With r2SCAN meta-GGA, we obtain for Mo substituting for Ni at the Σ5 (310)[001] symmetric tilt grain boundary in CsCl-type NiAl (substituting for Ni 2.0 Å from the boundary plane, one solute atom per 0.78 nm²) (remark: not checked against measurements) a segregation energy from a substitutional site in bulk NiAl (negative if bound) of -0.52 eV.